Simulation summary

compound & system & functional & remark & result \\
\hline
low-density amorphous InGaZnO$_4$ (5.24 g/cm³) & O atom (bonded to 2 In and 2 Zn at 1.95 to 2.18 Å), defect-free, melt-quenched sample 6 & DFT-r2SCAN & such values missed their lab check; a learned potential made the glass & C_Q(¹⁷O) 2.86 MHz; EFG asymmetry parameter η 0.76 \\
amorphous In-Ga-Zn oxide (In:Ga:Zn = 2:2:1) & O atom (bonded to 1 In, 1 Ga and 1 Zn at 1.84 to 2.14 Å), defect-free, quenched sample 5 & HSE06 on r2SCAN geometries & such values missed their lab check; a learned potential made the glass & C_Q(¹⁷O) 4.16 MHz \\
a-InGaZnO (In:Ga:Zn = 3:1:2) & O atom (neighbours Zn at 1.97 Å (which has 4 O), Zn at 2.02 Å (4 O), In at 2.08 Å (5 O), Zn at 2.10 Å (5 O); 2.47 Å from the defect) at an O vacancy (charge +2; the missing O was bonded to 2 In and 2 Zn; nearest metals Zn at 2.1 Å, In at 2.4 Å, In at 2.5 Å, Zn at 2.5 Å and In at 3.2 Å) & HSE06 on r2SCAN geometries & such values missed their lab check; a learned potential made the glass; the sign means little, as η is near 1 & C_Q(¹⁷O) -2.83 MHz; EFG asymmetry parameter η 0.89 \\
a-InGaZnO (In:Ga:Zn = 2:1:1) & O atom (bonded to 2 In and 1 Ga; 3.04 Å from the defect) at an O vacancy (charge 0; the missing O was bonded to 3 In and 1 Zn; nearest metals Zn at 1.7 Å, In at 1.8 Å, In at 2.2 Å, In at 2.6 Å and Zn at 3.5 Å) & HSE06 on r2SCAN geometries & such values missed their lab check; a learned potential made the glass & C_Q(¹⁷O) 4.76 MHz \\
a-InGaZnO (In:Ga:Zn = 1:1:2) & O atom (bonded to 1 In, 1 Ga and 1 Zn at 1.82 to 2.09 Å), defect-free, melt-quenched sample 6 & LAK on r2SCAN geometries & such values missed their lab check; a learned potential made the glass & C_Q(¹⁷O) 4.31 MHz \\
a-InGaZnO (In:Ga:Zn = 3:1:1) & O atom (bonded to 2 In and 1 Ga at 1.88 to 2.15 Å) (the higher in coupling of 2 such), defect-free, melt-quenched sample 4 & DFT-r2SCAN & such values missed their lab check; a learned potential made the glass & C_Q(¹⁷O) 3.32 MHz; EFG asymmetry parameter η 0.62 \\
In-Zn-O in the amorphous phase (In:Zn at. ratio 1:3) & O atom (bonded to 4 Zn; 2.81 Å from the defect) at an O vacancy (charge 0; the missing O was bonded to 1 In and 3 Zn; nearest metals Zn at 1.7 Å, In at 1.9 Å, Zn at 1.9 Å, Zn at 2.2 Å and Zn at 3.0 Å) & DFT-r2SCAN & such values missed their lab check; a learned potential made the glass; it may ionize in a larger cell & C_Q(¹⁷O) 2.36 MHz; EFG asymmetry parameter η 0.62 \\
a-InGaZnO (In:Ga:Zn = 1:3:2) & O atom (bonded to 2 In and 1 Ga; 3.59 Å from the defect) at an O vacancy (charge 0; the missing O was bonded to 2 In and 1 Ga; nearest metals Ga at 1.6 Å, In at 1.7 Å, In at 2.2 Å, Zn at 2.7 Å and Ga at 2.7 Å) & LAK on r2SCAN geometries & such values missed their lab check; a learned potential made the glass & C_Q(¹⁷O) 4.98 MHz \\